Computed values

Cu3Ni3Sb2 in Fmmm by PBEsol (remark: doubtful: the cell and its end members may not have kept one structure) => ΔE_mix vs. Pm-3m Ni3Sb and Pm-3m Cu3Sb 10.97 meV atom⁻¹